Relaxed structures from a DFT study of interstitial H in amorphous In-Sc oxide (In:Sc = 5:1)

They can include metastable forms and reference structures, such as a clean host or a free molecule. Learned potentials proposed many of the starting structures, and made any amorphous part.

A periodic cell (HIn50O90Sc10, charge +1), relaxed in r2SCAN:
151
Lattice="12.5075 0 0 0 12.5075 0 0 0 12.5075" pbc="T T T"
O 0.389 11.525 0.317
O 0.51 5.606 0.593
Sc 10.865 12.321 0.572
O 11.102 7.604 0.745
O 5.375 10.935 0.664
In 7.982 5.352 0.819
O 8.387 3.263 0.855
In 7.417 11.474 0.852
In 2.174 6.922 0.985
O 6.527 1.095 1.107
O 3.728 8.422 1.088
In 12.445 9.418 1.069
O 10.456 10.216 1.125
In 4.513 0.37 1.236
O 11.586 3.297 1.208
In 1.219 3.676 1.153
O 5.842 5.539 1.343
In 5.755 7.641 1.301
O 7.97 7.543 1.364
O 9.056 0.188 1.482
O 2.846 11.553 1.58
In 4.553 3.912 1.953
O 2.736 5.107 2.165
In 11.808 6.19 2.22
H 9.364 6.647 2.243
Sc 4.179 10.159 2.204
In 1.149 12.496 2.171
O 9.716 5.735 2.266
In 8.139 1.869 2.352
O 0.762 7.772 2.36
O 11.602 0.461 2.527
O 4.013 1.94 2.451
O 1.242 2.187 2.657
O 7.893 10.422 2.87
O 5.649 8.796 3.014
Sc 11.551 2.567 3.058
In 10.029 10.404 3.143
O 12.445 10.378 3.096
O 4.962 11.826 3.4
O 12.097 4.625 3.545
In 7.788 8.141 3.545
O 9.581 2.769 3.721
O 6.898 2.804 3.819
O 7.465 6.093 3.911
O 9.853 8.512 4.049
In 1.164 8.909 4.045
In 5.169 1.608 4.147
O 4.574 3.991 4.1
In 9.184 4.852 4.094
O 3.122 9.667 4.085
In 3.016 5.48 4.286
O 1.547 12.377 4.316
In 6.7 11.031 4.51
In 11.957 12.252 4.635
In 1.828 2.014 4.785
O 12.158 1.894 4.915
O 4.715 6.543 4.903
O 1.585 6.896 4.905
O 10.041 11.513 4.875
Sc 6.106 5.005 5.016
In 4.735 8.597 5.096
O 6.757 0.54 5.184
In 3.317 11.556 5.174
O 10.411 6.035 5.338
O 6.86 8.907 5.279
O 1.851 4.099 5.409
In 12.418 5.218 5.515
O 3.7 1.163 5.577
In 8.114 2.166 5.573
O 8.102 4.275 5.821
O 0.227 9.11 5.868
In 10.766 8.164 5.968
O 5.098 10.812 6.009
O 9.648 1.437 6.749
O 7.774 11.089 6.759
O 11.836 12.242 6.811
Sc 1.672 7.575 6.902
O 3.703 8.401 6.932
O 1.45 1.952 7.005
In 11.786 1.967 6.987
O 5.478 4.816 6.965
Sc 9.749 11.643 6.954
O 11.367 4.082 7.067
In 9.333 5.378 7.148
O 12.382 6.65 7.123
O 9.066 7.591 7.152
In 7.5 9.019 7.236
O 2.381 11.27 7.196
In 6.128 12.4 7.203
In 2.551 3.789 7.418
In 0.301 10.568 7.543
O 7.008 1.804 7.598
O 2.67 5.902 7.62
O 10.663 9.744 7.594
In 4.695 6.586 7.934
In 2.837 0.682 8.002
O 3.837 2.536 8.445
O 6.354 7.716 8.383
O 1.421 8.992 8.366
In 5.872 3.442 8.503
O 8.204 4.143 8.583
Sc 3.475 9.736 8.557
O 4.628 12.044 8.643
In 8.94 2.025 8.734
In 12.096 5.231 8.743
O 9.37 12.374 8.88
O 11.393 1.901 9.032
O 10.203 6.137 8.983
Sc 9.85 8.264 9.09
O 1.386 4.12 9.15
O 8.264 9.632 9.169
O 4.553 5.053 9.606
O 3.489 7.79 9.555
O 0.185 11.1 9.72
O 1.868 1.025 9.91
In 2.478 5.866 9.9
In 11.231 0.044 9.983
O 0.543 6.714 10.073
O 5.729 2.231 10.216
In 8.667 5.336 10.246
O 5.131 9.771 10.158
In 0.589 8.953 10.287
In 0.45 2.607 10.42
In 6.799 8.513 10.354
Sc 8.477 11.265 10.394
O 2.691 10.232 10.499
O 11.635 4.255 10.675
O 8.566 7.441 10.683
O 11.055 8.485 10.689
In 5.17 11.75 10.726
In 3.695 2.373 10.815
O 8.855 2.389 10.779
O 7.065 12.413 11.181
In 1.755 11.903 11.257
O 7.093 4.741 11.444
Sc 3.709 8.587 11.382
O 10.106 11.535 11.399
In 5.125 5.369 11.62
In 11.626 6.288 11.593
O 3.749 0.403 11.726
O 11.619 1.327 11.725
O 5.587 7.53 11.731
In 6.99 2.359 11.84
O 1.957 3.026 11.847
O 3.205 6.293 11.813
O 7.883 9.899 11.947
In 10.326 3.165 12.077
O 9.744 5.323 12.057
O 1.337 8.587 12.212
O 4.784 3.394 12.441
In 9.416 8.587 12.443

A periodic cell (HIn50O90Sc10, charge +1), relaxed in HSE06:
151
Lattice="12.5075 0 0 0 12.5075 0 0 0 12.5075" pbc="T T T"
O 0.414 11.546 0.332
O 0.52 5.612 0.598
Sc 10.882 12.31 0.58
O 11.098 7.593 0.738
O 5.411 10.946 0.707
O 8.399 3.283 0.842
In 7.99 5.367 0.801
In 7.438 11.478 0.826
O 6.56 1.112 1.031
In 2.171 6.942 0.985
O 3.727 8.447 1.074
In 12.439 9.421 1.096
O 10.462 10.208 1.143
In 4.553 0.378 1.204
O 11.603 3.306 1.208
In 1.229 3.687 1.151
O 5.856 5.555 1.331
In 5.753 7.649 1.294
O 7.969 7.538 1.367
O 9.064 0.178 1.48
O 2.876 11.595 1.59
In 4.564 3.937 1.952
In 1.185 0.035 2.165
O 2.747 5.125 2.169
In 11.807 6.181 2.209
H 9.353 6.655 2.241
Sc 4.192 10.182 2.214
In 8.165 1.871 2.316
O 9.713 5.75 2.276
O 4.081 1.954 2.413
O 0.756 7.762 2.37
O 11.638 0.479 2.516
O 1.27 2.212 2.665
O 7.891 10.415 2.888
O 5.634 8.781 3.012
Sc 11.566 2.586 3.058
O 12.423 10.343 3.117
In 10.015 10.374 3.158
O 4.983 11.836 3.399
O 12.103 4.643 3.551
In 7.76 8.143 3.553
O 9.597 2.802 3.682
O 6.923 2.702 3.799
O 7.464 6.103 3.937
In 5.178 1.56 4.122
O 4.621 4.033 4.081
In 9.174 4.858 4.095
O 9.816 8.506 4.079
In 1.163 8.895 4.054
O 3.112 9.681 4.089
In 3.027 5.478 4.29
O 1.536 12.376 4.307
In 6.687 11.028 4.508
In 11.953 12.252 4.608
In 1.817 2.012 4.801
O 12.156 1.889 4.915
O 4.7 6.565 4.942
O 1.61 6.896 4.911
O 10.049 11.515 4.861
Sc 6.094 5.056 5.048
In 4.713 8.615 5.114
O 6.747 0.517 5.222
In 3.294 11.561 5.195
O 6.837 8.915 5.283
O 1.865 4.097 5.418
O 10.404 6.015 5.359
O 3.685 1.167 5.526
In 12.415 5.198 5.522
In 8.095 2.158 5.573
O 8.093 4.261 5.808
O 0.216 9.072 5.872
In 10.746 8.152 5.972
O 5.08 10.815 5.991
O 9.631 1.441 6.748
O 7.775 11.075 6.782
O 11.831 12.223 6.787
Sc 1.663 7.558 6.902
O 3.673 8.407 6.939
Sc 9.751 11.639 6.941
O 1.448 1.947 7.01
In 11.778 1.948 6.985
O 5.498 4.833 6.996
O 11.384 4.062 7.072
In 9.336 5.35 7.147
O 12.399 6.607 7.123
O 9.053 7.573 7.159
In 7.504 9.01 7.23
O 2.361 11.282 7.207
In 6.136 12.385 7.2
In 2.522 3.789 7.438
In 0.281 10.552 7.539
O 6.998 1.8 7.614
O 2.675 5.896 7.635
O 10.65 9.73 7.573
In 4.687 6.588 7.947
In 2.818 0.682 8.028
O 6.316 7.76 8.375
O 1.392 8.981 8.37
O 3.815 2.542 8.453
In 5.844 3.427 8.498
O 8.225 4.137 8.58
Sc 3.432 9.703 8.571
O 4.633 12.075 8.622
In 8.919 2.01 8.731
In 12.093 5.22 8.75
O 9.392 12.369 8.875
O 11.426 1.879 9.028
O 10.203 6.12 8.973
Sc 9.832 8.237 9.09
O 1.383 4.127 9.17
O 8.266 9.616 9.17
O 4.543 5.071 9.616
O 3.479 7.797 9.556
O 0.171 11.093 9.714
O 1.865 1.01 9.928
In 2.474 5.88 9.903
In 11.237 0.047 9.993
O 0.536 6.707 10.082
O 5.72 2.26 10.232
In 8.672 5.325 10.239
O 5.116 9.783 10.181
In 6.792 8.524 10.344
In 0.567 8.95 10.295
In 0.45 2.6 10.426
Sc 8.51 11.242 10.384
O 2.665 10.209 10.506
O 11.643 4.248 10.683
O 8.546 7.428 10.667
O 11.039 8.475 10.676
In 5.188 11.774 10.672
In 3.695 2.376 10.845
O 8.861 2.409 10.767
O 7.081 12.37 11.124
In 1.759 11.886 11.256
O 7.093 4.753 11.44
Sc 3.717 8.59 11.384
O 10.122 11.544 11.407
In 5.124 5.388 11.615
In 11.634 6.279 11.599
O 3.775 0.391 11.704
O 11.603 1.335 11.726
O 5.592 7.541 11.729
In 7.007 2.404 11.822
O 3.201 6.323 11.813
O 1.946 2.999 11.859
O 7.913 9.893 11.946
O 9.749 5.324 12.043
In 10.338 3.168 12.077
O 1.29 8.595 12.226
O 4.754 3.442 12.436
In 9.422 8.572 12.437

A periodic cell (HIn50O90Sc10, charge +1), relaxed in r2SCAN:
151
Lattice="12.5075 0 0 0 12.5075 0 0 0 12.5075" pbc="T T T"
O 0.379 11.513 0.302
O 0.45 5.585 0.649
Sc 10.869 12.338 0.563
O 11.082 7.618 0.678
O 5.365 10.935 0.667
O 8.39 3.255 0.815
In 7.406 11.493 0.838
In 8.081 5.413 0.875
In 2.115 6.895 1.019
O 6.521 1.091 1.106
O 3.685 8.403 1.127
In 12.426 9.403 1.063
O 10.452 10.221 1.129
O 11.585 3.209 1.187
In 1.202 3.67 1.19
In 4.508 0.373 1.257
In 5.712 7.629 1.336
O 7.885 7.613 1.345
O 5.888 5.537 1.41
O 9.058 0.185 1.467
O 2.837 11.554 1.565
In 4.586 3.921 1.973
O 2.748 5.092 2.171
In 11.603 6.185 2.215
Sc 4.165 10.156 2.208
In 1.129 12.448 2.19
In 8.148 1.88 2.325
O 9.639 5.579 2.269
O 0.666 7.742 2.371
O 11.589 0.434 2.544
O 4.015 1.957 2.459
O 1.234 2.158 2.671
O 7.904 10.439 2.849
O 5.642 8.826 3.027
Sc 11.54 2.564 3.064
O 12.491 10.402 3.076
In 10.035 10.466 3.135
O 4.935 11.823 3.403
O 12.126 4.606 3.518
In 7.867 8.167 3.467
O 9.577 2.678 3.757
O 6.902 2.842 3.777
O 9.909 8.565 4.047
In 1.171 8.894 4.017
O 4.582 3.982 4.139
In 9.166 4.862 4.067
O 3.127 9.659 4.098
In 5.173 1.66 4.159
O 7.516 6.245 4.214
In 3.024 5.467 4.282
O 1.555 12.37 4.341
In 6.679 11.037 4.472
In 11.964 12.252 4.65
In 1.835 2.002 4.785
O 12.162 1.883 4.932
O 4.713 6.531 4.902
O 1.609 6.895 4.898
O 10.03 11.548 4.878
O 6.764 0.552 5.144
Sc 6.122 5.016 5.06
In 4.769 8.581 5.076
In 3.331 11.551 5.18
O 10.445 6.023 5.346
O 6.901 8.96 5.26
O 1.859 4.089 5.415
In 8.174 2.12 5.503
In 12.45 5.211 5.477
O 3.72 1.161 5.593
O 8.144 4.209 5.802
In 10.818 8.132 5.927
O 0.262 9.12 5.857
H 8.315 7.224 5.985
O 5.118 10.827 6.026
O 9.658 1.413 6.762
O 8.78 7.474 6.81
O 7.759 11.16 6.799
O 11.828 12.194 6.827
Sc 1.717 7.571 6.885
O 3.745 8.404 6.938
Sc 9.74 11.635 6.944
O 1.454 1.94 7.013
In 11.796 1.945 6.998
O 5.545 4.857 7.006
O 11.391 4.074 7.073
In 9.425 5.19 7.132
O 12.418 6.644 7.095
O 2.404 11.269 7.207
In 6.096 12.454 7.18
In 7.377 9.146 7.274
In 2.538 3.789 7.426
O 10.58 9.587 7.53
In 0.348 10.555 7.526
O 7.008 1.819 7.59
O 2.693 5.901 7.628
In 2.843 0.685 8.021
In 4.707 6.597 7.971
O 3.841 2.551 8.446
O 6.339 7.771 8.42
O 1.439 8.975 8.357
In 5.871 3.438 8.513
O 8.255 4.12 8.609
Sc 3.489 9.731 8.576
In 8.93 1.99 8.738
In 12.102 5.279 8.734
O 4.628 12.06 8.655
O 10.159 6.233 8.849
O 9.403 12.343 8.873
O 11.402 1.894 9.029
Sc 9.877 8.309 9.146
O 1.382 4.139 9.151
O 8.264 9.633 9.16
O 4.564 5.063 9.634
O 3.481 7.788 9.578
O 0.189 11.093 9.677
O 1.871 1.036 9.924
In 2.486 5.86 9.924
In 11.253 0.039 9.982
O 0.539 6.726 10.08
O 5.726 2.245 10.231
In 8.67 5.381 10.231
O 5.113 9.784 10.175
In 0.614 8.973 10.287
In 0.446 2.623 10.423
In 6.793 8.538 10.402
Sc 8.484 11.278 10.394
O 2.661 10.222 10.513
O 11.61 4.269 10.618
O 11.067 8.565 10.647
O 8.576 7.469 10.7
In 5.171 11.767 10.734
O 8.855 2.341 10.778
In 3.693 2.395 10.843
O 7.067 12.417 11.172
In 1.766 11.918 11.276
Sc 3.68 8.576 11.417
O 10.109 11.547 11.399
O 7.124 4.801 11.475
In 11.657 6.268 11.609
O 3.749 0.418 11.738
O 11.638 1.325 11.702
In 5.146 5.387 11.65
In 6.992 2.401 11.849
O 3.192 6.29 11.847
O 5.557 7.546 11.753
O 1.95 3.07 11.852
O 7.877 9.915 11.93
O 9.773 5.329 12.014
In 10.308 3.164 12.065
O 1.328 8.561 12.219
O 4.804 3.414 12.454
In 9.368 8.59 12.502

A periodic cell (HIn50O90Sc10, charge +1), relaxed in HSE06:
151
Lattice="12.5075 0 0 0 12.5075 0 0 0 12.5075" pbc="T T T"
O 0.388 11.524 0.289
Sc 10.903 12.327 0.556
O 0.467 5.555 0.66
O 11.086 7.596 0.661
O 5.381 10.942 0.703
O 8.41 3.262 0.81
In 7.402 11.506 0.795
In 8.099 5.421 0.871
O 6.554 1.099 1.036
In 2.115 6.889 1.018
O 3.683 8.411 1.11
In 12.425 9.375 1.094
In 4.535 0.375 1.249
O 11.589 3.201 1.195
In 1.21 3.636 1.194
O 10.471 10.209 1.152
In 5.709 7.626 1.312
O 7.882 7.614 1.342
O 5.909 5.545 1.405
O 9.072 0.126 1.522
O 2.866 11.572 1.557
In 4.601 3.947 1.968
O 2.762 5.094 2.186
In 11.617 6.153 2.201
Sc 4.176 10.164 2.215
In 1.133 12.361 2.221
In 8.17 1.87 2.295
O 9.644 5.595 2.273
O 4.085 1.977 2.426
O 0.658 7.693 2.392
O 11.606 0.408 2.554
O 1.239 2.152 2.69
O 7.805 10.474 2.848
O 5.619 8.778 3.017
O 0.141 10.393 3.01
Sc 11.552 2.551 3.069
In 9.891 10.582 3.083
O 4.915 11.829 3.414
In 7.81 8.192 3.465
O 12.072 4.602 3.557
O 9.588 2.688 3.736
O 6.932 2.774 3.752
O 9.824 8.668 4.004
In 1.197 8.866 4.022
O 4.642 4.008 4.131
In 9.211 4.893 4.076
O 3.14 9.666 4.114
In 5.174 1.678 4.159
In 3.05 5.453 4.295
O 7.549 6.273 4.254
O 1.538 12.365 4.371
In 6.627 11.068 4.492
In 11.958 12.251 4.654
In 1.814 1.997 4.795
O 12.149 1.869 4.944
O 4.721 6.533 4.937
O 1.671 6.905 4.904
O 10.035 11.557 4.864
Sc 6.142 5.06 5.087
In 4.743 8.577 5.085
O 6.75 0.568 5.18
In 3.323 11.568 5.194
O 6.847 8.999 5.26
O 1.869 4.085 5.417
O 10.471 6.089 5.369
O 3.695 1.188 5.546
In 8.193 2.126 5.469
In 12.449 5.203 5.495
O 8.183 4.211 5.779
In 10.724 8.216 5.843
O 0.211 9.077 5.834
H 8.268 7.192 5.963
O 5.1 10.878 6.046
O 9.637 1.41 6.765
O 8.733 7.481 6.773
O 7.753 11.163 6.822
O 11.812 12.167 6.816
Sc 1.728 7.534 6.892
O 3.741 8.407 6.949
Sc 9.727 11.65 6.943
O 1.44 1.939 7.024
In 11.779 1.936 7.001
O 5.611 4.875 7.032
O 11.365 4.059 7.069
In 9.44 5.195 7.131
O 0.028 6.523 7.132
O 2.385 11.277 7.219
In 6.105 12.467 7.195
In 7.372 9.15 7.264
In 2.506 3.785 7.439
O 10.533 9.576 7.495
In 0.338 10.534 7.513
O 7.001 1.828 7.624
O 2.748 5.881 7.639
In 2.819 0.684 8.043
In 4.728 6.593 7.982
O 1.413 8.958 8.349
O 3.82 2.555 8.442
O 6.314 7.813 8.421
In 5.833 3.424 8.51
O 8.306 4.128 8.612
Sc 3.451 9.695 8.586
In 8.907 1.989 8.741
O 4.628 12.105 8.651
In 12.096 5.25 8.752
O 10.171 6.245 8.832
O 9.418 12.345 8.874
O 11.435 1.874 9.028
Sc 9.869 8.306 9.141
O 1.387 4.141 9.174
O 8.259 9.626 9.156
O 4.573 5.078 9.637
O 3.462 7.791 9.579
O 0.17 11.081 9.652
O 1.872 1.016 9.944
In 2.487 5.872 9.917
In 11.26 0.034 9.984
O 0.53 6.715 10.101
O 5.715 2.273 10.248
In 8.679 5.388 10.226
O 5.088 9.79 10.198
In 0.595 8.971 10.293
In 0.454 2.606 10.428
In 6.789 8.555 10.397
Sc 8.511 11.258 10.384
O 2.626 10.196 10.521
O 11.622 4.25 10.628
O 11.051 8.594 10.625
O 8.564 7.465 10.685
In 5.175 11.782 10.693
O 8.852 2.347 10.775
In 3.697 2.389 10.877
O 7.071 12.361 11.125
In 1.782 11.905 11.288
Sc 3.675 8.571 11.419
O 10.112 11.572 11.411
O 7.135 4.814 11.479
In 5.152 5.399 11.636
In 11.679 6.239 11.622
O 3.771 0.407 11.731
O 11.623 1.331 11.7
O 5.558 7.549 11.739
In 7 2.461 11.84
O 3.19 6.296 11.843
O 1.946 3.035 11.865
O 7.908 9.907 11.93
O 9.783 5.323 12
In 10.318 3.158 12.062
O 1.293 8.548 12.232
O 4.792 3.454 12.449
In 9.378 8.571 12.498

A periodic cell (HIn50O90Sc10, charge -1), relaxed in r2SCAN:
151
Lattice="12.5075 0 0 0 12.5075 0 0 0 12.5075" pbc="T T T"
In 9.423 8.607 0
O 0.29 11.5 0.212
O 5.287 11.009 0.531
O 0.49 5.571 0.606
Sc 10.887 12.285 0.572
O 11.106 7.623 0.686
In 7.368 11.482 0.729
O 8.426 3.318 0.926
O 6.611 1.122 1.002
In 8.083 5.508 0.967
In 0.001 9.386 1.032
In 4.583 0.49 1.078
In 2.1 6.906 1.056
O 3.622 8.456 1.129
O 2.797 11.921 1.073
O 11.647 3.295 1.246
In 1.282 3.662 1.189
O 10.562 10.212 1.31
O 5.828 5.715 1.432
O 7.88 7.69 1.432
In 5.721 7.877 1.42
O 9.063 0.082 1.556
In 4.643 4.021 1.999
O 2.753 5.097 2.204
In 11.62 6.086 2.167
Sc 3.648 10.241 2.217
In 1.151 12.418 2.194
In 8.174 1.823 2.337
O 4.113 2.038 2.34
O 9.621 5.739 2.384
O 0.579 7.63 2.433
O 1.413 10.197 2.408
O 11.634 0.433 2.518
O 1.273 2.174 2.701
O 7.758 10.422 2.692
O 5.348 9.121 3.044
Sc 11.592 2.55 3.083
In 9.77 10.696 3.198
O 4.617 11.89 3.276
O 12.087 4.572 3.578
In 8.053 7.943 3.584
O 9.604 2.639 3.741
O 6.904 2.726 3.803
H 11.783 10.573 3.896
O 7.444 6.024 4.012
In 1.166 8.837 4.016
In 5.12 1.578 4.098
In 9.2 4.745 4.09
O 9.861 8.751 4.146
O 4.593 3.951 4.154
In 6.369 10.9 4.157
In 3.028 5.425 4.334
O 3.085 9.622 4.294
O 1.486 12.364 4.338
In 11.817 12.28 4.677
In 1.805 1.97 4.834
O 4.736 6.503 4.902
O 1.626 6.844 4.931
O 9.701 11.921 4.887
O 6.696 0.377 5.028
O 12.146 1.891 4.964
Sc 6.119 4.953 5.078
In 4.738 8.555 5.115
O 6.909 8.866 5.171
O 10.394 6.034 5.336
In 3.215 11.541 5.259
In 8.13 1.995 5.504
O 1.859 4.054 5.467
In 12.415 5.209 5.514
O 3.693 1.158 5.568
O 8.122 4.157 5.818
O 0.254 9.016 5.847
O 5.075 10.764 5.907
In 10.752 8.142 5.973
O 9.639 1.478 6.817
O 11.784 12.22 6.812
Sc 1.698 7.532 6.916
In 11.78 1.942 7.043
O 5.432 4.794 7.022
O 3.754 8.357 6.995
O 7.73 11.062 7.008
Sc 9.668 11.665 6.965
O 1.455 1.903 7.075
O 11.368 4.062 7.071
In 9.317 5.321 7.138
O 12.405 6.605 7.141
In 6.068 12.325 7.077
O 9.035 7.517 7.154
In 7.495 8.982 7.187
O 2.327 11.251 7.237
O 6.975 1.724 7.487
In 2.566 3.742 7.468
O 10.589 9.72 7.466
In 0.237 10.495 7.486
O 2.689 5.858 7.673
In 4.682 6.573 8.018
In 2.736 0.614 8.189
O 1.449 8.95 8.347
In 5.966 3.383 8.434
O 6.38 7.664 8.392
O 3.812 2.475 8.561
O 8.146 4.134 8.579
Sc 3.451 9.725 8.583
O 4.586 12.003 8.581
In 8.959 2.009 8.779
In 12.106 5.185 8.753
O 9.449 12.399 8.921
O 10.185 6.048 8.99
O 11.379 1.908 9.081
Sc 9.803 8.164 9.107
O 1.4 4.075 9.191
O 8.29 9.543 9.177
O 3.491 7.757 9.619
O 12.499 10.901 9.553
O 4.496 4.981 9.761
In 11.363 0.015 10.026
O 1.523 0.79 9.952
In 2.467 5.845 9.979
O 0.549 6.693 10.039
O 5.115 9.755 10.098
O 5.905 2.343 10.204
In 8.696 5.246 10.302
In 0.568 8.977 10.26
Sc 8.553 11.21 10.326
In 6.8 8.503 10.366
In 0.465 2.585 10.486
O 2.658 10.27 10.531
O 11.051 8.421 10.646
O 11.674 4.252 10.707
O 8.55 7.384 10.713
In 5.225 11.742 10.652
In 3.87 2.643 10.787
O 8.862 2.631 10.771
O 7.136 12.341 11.083
Sc 3.656 8.608 11.426
O 10.135 11.499 11.414
O 3.907 0.616 11.481
In 1.973 11.967 11.527
O 7.131 4.893 11.596
In 11.649 6.316 11.571
In 5.165 5.531 11.729
O 11.555 1.357 11.77
O 5.559 7.667 11.827
In 7.022 2.602 11.903
O 2.039 3.01 11.859
O 3.19 6.303 11.899
O 7.913 9.87 11.922
In 10.364 3.203 12.142
O 9.802 5.343 12.109
O 1.345 8.504 12.152
O 4.914 3.498 12.478

A periodic cell (HIn50O90Sc10, charge -1), relaxed in HSE06:
151
Lattice="12.5075 0 0 0 12.5075 0 0 0 12.5075" pbc="T T T"
In 9.425 8.589 0.001
O 0.306 11.51 0.223
O 0.487 5.567 0.619
Sc 10.899 12.274 0.581
O 11.102 7.617 0.679
O 5.305 10.985 0.678
In 7.369 11.469 0.738
O 8.431 3.318 0.903
O 6.63 1.127 0.958
In 8.095 5.508 0.953
In 2.094 6.907 1.045
In 0.011 9.39 1.048
In 4.613 0.477 1.082
O 3.616 8.46 1.116
O 2.81 11.937 1.089
O 11.65 3.279 1.236
In 1.273 3.656 1.184
O 10.581 10.209 1.328
O 5.83 5.712 1.416
O 7.872 7.677 1.429
In 5.708 7.859 1.4
O 9.059 0.068 1.552
In 4.638 4.03 1.983
O 2.756 5.1 2.203
In 11.624 6.094 2.172
Sc 3.706 10.247 2.215
In 1.16 12.401 2.209
In 8.195 1.825 2.308
O 4.171 2.04 2.325
O 9.638 5.692 2.355
O 0.582 7.63 2.433
O 1.418 10.192 2.416
O 11.653 0.443 2.514
O 1.282 2.19 2.709
O 7.758 10.414 2.734
O 5.366 9.07 3.049
Sc 11.601 2.561 3.08
In 9.772 10.675 3.211
O 4.62 11.889 3.311
O 12.083 4.587 3.586
In 7.976 7.997 3.577
O 9.612 2.667 3.72
O 6.932 2.666 3.784
H 11.78 10.575 3.891
O 7.458 6.056 4.021
In 1.196 8.827 4.016
In 5.131 1.58 4.096
O 4.639 3.986 4.13
In 9.203 4.774 4.087
O 9.812 8.735 4.141
In 6.36 10.91 4.175
In 3.041 5.419 4.331
O 3.098 9.637 4.295
O 1.482 12.368 4.342
In 11.813 12.286 4.666
In 1.795 1.972 4.835
O 4.727 6.518 4.925
O 1.668 6.854 4.926
O 9.711 11.905 4.886
O 12.143 1.89 4.965
O 6.695 0.38 5.052
Sc 6.119 5.01 5.09
In 4.723 8.565 5.132
O 6.881 8.88 5.2
In 3.217 11.555 5.263
O 10.401 6.034 5.358
O 3.681 1.179 5.531
In 8.134 2.014 5.494
O 1.873 4.054 5.471
In 12.407 5.181 5.526
O 8.128 4.169 5.8
O 0.232 8.983 5.826
In 10.714 8.155 5.948
O 5.068 10.78 5.911
O 9.624 1.481 6.817
O 11.78 12.209 6.794
Sc 1.697 7.508 6.907
In 11.771 1.928 7.04
O 5.477 4.819 7.036
O 3.735 8.356 7.003
O 7.735 11.062 7.021
Sc 9.67 11.668 6.957
O 1.452 1.905 7.077
O 11.365 4.043 7.08
In 9.321 5.311 7.138
O 12.455 6.537 7.145
In 6.088 12.332 7.064
O 9.024 7.515 7.164
In 7.498 8.992 7.197
O 2.317 11.259 7.24
O 10.577 9.719 7.431
O 6.977 1.738 7.499
In 2.537 3.744 7.484
In 0.222 10.48 7.468
O 2.71 5.852 7.684
In 4.69 6.575 8.028
In 2.72 0.619 8.191
O 1.418 8.936 8.338
In 5.955 3.386 8.434
O 6.341 7.728 8.397
O 4.599 12.066 8.545
O 3.792 2.496 8.579
O 8.151 4.137 8.579
Sc 3.402 9.686 8.595
In 8.931 1.997 8.772
In 12.101 5.169 8.765
O 9.444 12.399 8.925
O 10.184 6.037 8.98
O 11.419 1.877 9.075
Sc 9.78 8.141 9.115
O 1.398 4.082 9.208
O 8.291 9.545 9.19
O 12.467 10.89 9.525
O 3.467 7.78 9.621
O 4.515 5.04 9.745
In 11.354 0.006 10.029
O 1.572 0.787 9.982
In 2.467 5.862 9.969
O 0.542 6.681 10.051
O 5.09 9.79 10.134
O 5.892 2.359 10.209
In 8.686 5.251 10.291
In 0.542 8.978 10.255
Sc 8.576 11.197 10.337
In 6.784 8.53 10.367
In 0.468 2.568 10.488
O 2.622 10.257 10.536
O 11.036 8.405 10.634
In 5.242 11.797 10.555
O 11.684 4.235 10.713
O 8.522 7.38 10.693
In 3.858 2.614 10.805
O 8.86 2.618 10.759
O 7.132 12.289 11.076
Sc 3.642 8.614 11.429
O 10.149 11.497 11.422
O 3.943 0.588 11.495
O 7.131 4.898 11.594
In 11.655 6.304 11.579
In 1.994 11.955 11.551
In 5.163 5.538 11.713
O 11.544 1.351 11.761
O 5.549 7.673 11.813
In 7.024 2.626 11.893
O 2.032 2.988 11.868
O 3.183 6.31 11.89
O 7.936 9.864 11.939
In 10.367 3.2 12.127
O 9.8 5.34 12.078
O 1.312 8.502 12.15
O 4.893 3.522 12.459
